DFT results

crystal & symmetry & method & magnetic moment per atom [μB per atom] \\
\hline
Sr$_{4}$Zr$_{4}$O$_{11}$ & Pm & DFT-r2SCAN & 0.00 \\
C$_{26}$H$_{18}$Br$_{2}$Cl$_{2}$CuN$_{4}$O$_{6}$S$_{2}$ & P$\bar{1}$ & r²SCAN+rVV10 & 0.02 \\
MnNbTe$_{4}$ & P2/m & r²SCAN+rVV10 & 0.69 \\
ZnInTiF6 & C2/c & r²SCAN+U & 0.11 \\
Na$_{3}$CuCl$_{6}$ & R$\bar{3}$m & r²SCAN+rVV10 & 0.00 \\
BaTi$_{6}$O$_{11}$ & Cmc2$_{1}$ & r²SCAN+U & 0.00 \\
WBr3Cl & P-1 & r²SCAN+U+rVV10 & 0.00 \\
Cs$_{3}$Li$_{2}$PuBr$_{9}$ & P$\bar{3}$m1 & r²SCAN+rVV10 & 0.00 \\